## bare monoclinic HfO2(-111) slab, one impact of a neutral 25 eV Kr atom, θ = 0° from the surface normal, impact parameter b = 0.80 Å (O, depth 1.2 Å) and 1.59 Å (Hf, depth 1.2 Å), T_slab = 0 K, depth = 0 at the topmost host atom, negative above
r2SCAN molecular dynamics results
remark: one trajectory, not a mean
instantaneous separation r between the projectile and its nearest neighbour at 48.9 fs: 1.95 Å
instantaneous separation r between the projectile and its nearest neighbour at 69.3 fs: 2.21 Å
instantaneous separation r between the projectile and its nearest neighbour at 138.4 fs: 2.83 Å
instantaneous separation r between the projectile and its nearest neighbour at 186.4 fs: 2.92 Å
instantaneous separation r between the projectile and its nearest neighbour at 234.4 fs: 3.36 Å
instantaneous separation r between the projectile and its nearest neighbour at 280.3 fs: 3.87 Å

## (101)-oriented alpha-cristobalite SiO2 with 4.9 Q3 Si-OH surface sites per nm², band of the antisymmetric deformation of CH3 bonded to C (2 modes per cell) at the reacting site after the step O-MoCl4* + AlEt3 → O-MoEtCl3* + AlEt2Cl (earlier: MoCl5 binds at O-H and loses Cl as HCl), 1.6 nm² supercell
PBEsol results
remark: not checked against measurements; another conformer than in r2SCAN+rVV10; the product may have lower forms
infrared band strength per cell for out-of-plane polarisation: 2.4 km/mol